Computed values

With HSE06, we obtain for V_Zn[0] (site 1 of 2) in triclinic CdHgZnSe3 in P1 (supercell size: 24 atoms) a computed largest gap near E_F of 1.147 eV and a computed electronic gap between occupied and empty levels of 0.000 eV.
Calculations on Sc substituting for Ti (site 2 of 2) in Ti4InC2P in P-6m2 (1 in 16) with r2SCAN+D3(BJ)-ATM yield an energy of substitution of 0.33 eV.
Calculations on the (110) facet of tetragonal LaRhGe in I4_1md (12.2-Å-thick slab) with r2SCAN+D3(BJ)-ATM+SOC yield a computed bandgap of 0.00 eV.
With SOGGA, we obtain for V_Pt[0] in tetragonal FeRh2Pt in P4/mmm (supercell size: 32 atoms) a mean density of states in a window of roughly ±0.4 eV centred on E_F of 1.087 states/eV per atom, a spin polarization near E_F of 6.51 %, a M_tot per cell of 31.62 μB and a highest spin moment of any atom of 3.122 μB.